Computed values

At the DFT-HSE06 level, interstitial Au in beta-Si3N4 [P63/m] (charge 0, spin 1/2, about C3h symmetry, nucleus: N with 3 Si at 1.73 to 1.74 Å, 5.42 Å from the atom with the most spin, mean of 6 alike) shows an a_iso(¹⁴N) of 0.87 MHz, an axial part b of the ¹⁴N hyperfine interaction (A∥ = a_iso + 2b) of 0.13 MHz, a C_Q(¹⁴N) of -2.37 MHz, an electric field gradient asymmetry parameter of 0.09, an integrated spin magnetization in the atom's Voronoi volume of 0.003 electrons and a l = 1 component of the spin population in the atom's PAW sphere of 0.001 electrons.